amorphous Al2O3 with an unpassivated surface, ligand transfer O* + BF3 → O-BF2* + F*, which hands F to a top Al atom (originally bonded to 3 O), 1.11 nm² cell by r2SCAN+rVV10 (remark: one patch of a glass that a learned potential made) => length of the F–Al bond formed in the reaction, in the product geometry 1.66 Å, length of the B–O bond formed in the reaction, in the product geometry 1.36 Å